## clean W(110), tetrakis(dimethylamido)hafnium adsorbed on a full inhibitor layer of hexafluoroacetylacetone (enol) (bound by Hhfac → C5HO2F6* + ½ H2; 2.0 per nm²), less one molecule per cell,, 1.48 nm² cell, gas at 10 Pa
transition-state theory on r2SCAN+rVV10 results
remark: not checked against measurements; with estimated vibrations
log10(θ) at adsorption-desorption equilibrium for the intact molecule, 250 °C, reactions ignored: -5.0

## a-SiO2 (4.1 OH/nm²), Hf(NO3)4 adsorbed on a full inhibitor layer of acetic acid (bound by AcOH + OH* → C2H3O2* + H2O; 3.4 per nm²), less one molecule per cell,, 1.45 nm² cell, gas at 10 Pa
transition-state theory on rev-vdW-DF2//r2SCAN+rVV10 results
remark: not checked against measurements; one patch of a glass that a learned potential made; the slab has a lower form; with estimated vibrations
log10(θ) at adsorption-desorption equilibrium for the intact molecule, 250 °C, reactions ignored: -4.4

## clean Cu(111), Co(CO)3(NO) adsorbed, 0.88 nm² cell, gas at 10 Pa
transition-state theory on r2SCAN+rVV10 results
log10(θ) at adsorption-desorption equilibrium for the intact molecule, 250 °C, reactions ignored: -3.7

## clean Ru(0001), RuO4 adsorbed on a full inhibitor layer of ethanethiol (bound by EtSH → C2H5S* + ½ H2; 6.3 per nm²), less one molecule per cell,, 1.57 nm² cell, gas at 10 Pa
transition-state theory on optB88-vdW//r2SCAN+rVV10 results
remark: not checked against measurements; its electronic state is in doubt; the inhibitors move aside, over an unknown barrier; with estimated vibrations
log10(θ) at adsorption-desorption equilibrium for the intact molecule, 250 °C, reactions ignored: 0.0

## a-TiO2 (4.1 OH/nm²), HfCl4 adsorbed on a full inhibitor layer of pyridine (bound by pyridine + H* → C5H6N*; 1.4 per nm²), 1.46 nm² cell, gas at 10 Pa
transition-state theory on optB88-vdW//r2SCAN+rVV10 results
remark: not checked against measurements; one patch of a glass that a learned potential made; the reference layer relaxed to a lower form; with estimated vibrations
log10(θ) at adsorption-desorption equilibrium for the intact molecule, 250 °C, reactions ignored: 0.0

## bare TiN(100), MoO2Cl2 adsorbed on a full inhibitor layer of trichloro(propyl)silane (bound by Si(nPr)Cl3 → SiC3H7Cl2* + Cl*; 1.7 per nm²), less one molecule per cell,, 1.78 nm² cell, gas at 10 Pa
transition-state theory on optB88-vdW//r2SCAN+rVV10 results
remark: not checked against measurements; its electronic state is in doubt; with estimated vibrations
log10(θ) at adsorption-desorption equilibrium for the intact molecule, 400 °C, reactions ignored: 0.0

## a-Al2O3 (7.2 OH/nm²), HCOOH adsorbed, 1.11 nm² cell, gas at 10 Pa
transition-state theory on ωB97M-V//r2SCAN+rVV10 results
remark: not checked against measurements; includes a surface proton's move; one patch of a glass that a learned potential made; the slab has a lower form
log10(θ) at adsorption-desorption equilibrium for the intact molecule, 250 °C, reactions ignored: -1.8

## a-HfO2 (6.7 OH/nm²), (benzene)(1,3-cyclohexadiene)ruthenium adsorbed, 1.19 nm² cell, gas at 10 Pa
transition-state theory on r2SCAN+rVV10 results
remark: not checked against measurements; one patch of a glass that a learned potential made
log10(θ) at adsorption-desorption equilibrium for the intact molecule, 250 °C, reactions ignored: -2.7

## amorphous Si3N4 film surface with NH2 and NH site densities of 4.3 and 4.3 nm⁻², respectively, (1-ethyl-1,4-cyclohexadiene)(ethylbenzene)ruthenium adsorbed on a full inhibitor layer of butanal (bound by butanal → C4H8O*; 0.9 per nm²), 1.16 nm² cell, gas at 10 Pa
transition-state theory on HSE06-D3(BJ)//r2SCAN+rVV10 results
remark: not checked against measurements; one patch of a glass that a learned potential made; the slab has a lower form; with estimated vibrations
log10(θ) at adsorption-desorption equilibrium for the intact molecule, 250 °C, reactions ignored: -4.7

## Mo native oxide, modeled as a-MoO3 with 4.1 OH/nm², MoCl5 adsorbed on a full inhibitor layer of ethanol (bound by EtOH + OH* → C2H5O* + H2O; 3.4 per nm²), 1.46 nm² cell, gas at 10 Pa
transition-state theory on rev-vdW-DF2//r2SCAN+rVV10 results
remark: not checked against measurements; one patch of a glass that a learned potential made; with estimated vibrations
log10(θ) at adsorption-desorption equilibrium for the intact molecule, 400 °C, reactions ignored: -4.6

## clean Mo(110), H2O adsorbed on a full inhibitor layer of ethanol (bound by EtOH → C2H5O* + ½ H2; 5.9 per nm²), 1.54 nm² cell, gas at 10 Pa
transition-state theory on optB88-vdW//r2SCAN+rVV10 results
remark: r2SCAN+rVV10 missed its lab check on layers' densities and losses; includes a rearrangement of the surface; the reference surface relaxed to a lower form
log10(θ) at adsorption-desorption equilibrium for the intact molecule, 250 °C, reactions ignored: -7.8

## 2×1-reconstructed Si(100) with both atoms of each dimer terminated by one Cl apiece, tricarbonyl(2,3-dimethylbutadiene)ruthenium adsorbed, 1.18 nm² cell, gas at 10 Pa
transition-state theory on HSE06-D3(BJ)//r2SCAN+rVV10 results
remark: not checked against measurements
log10(θ) at adsorption-desorption equilibrium for the intact molecule, 250 °C, reactions ignored: -9.3

## a-Si2N2O surface with 1.7 NH2 nm⁻², 3.4 OH nm⁻² and 3.4 NH nm⁻², tricarbonyl(trimethylenemethane)ruthenium adsorbed on a full inhibitor layer of (dimethylamino)trimethylsilane (bound by SiMe3(NMe2) + H* → SiC3H9* + C2H7N; 2.5 per nm²), less one molecule per cell,, 1.18 nm² cell, gas at 10 Pa
transition-state theory on optB88-vdW//r2SCAN+rVV10 results
remark: not checked against measurements; one patch of a glass that a learned potential made; the slab has a lower form; with estimated vibrations
log10(θ) at adsorption-desorption equilibrium for the intact molecule, 250 °C, reactions ignored: -6.9